PBEsol run on WN (space group P63/mmc) finished: density of states within about 0.2 eV of the Fermi level = 0.304 states/eV per atom